We ran r2SCAN on Ni in hcp Ru at the symmetric tilt grain boundary with boundary plane (10-11) and rotation axis [1-210] (replacing ruthenium 2.3 Å from the grain-boundary plane, one solute atom for every 0.66 nm²) (remark: this method missed its lab check) and found that its segregation energy from a substitutional site in bulk Ru (negative if bound) is -0.09 eV.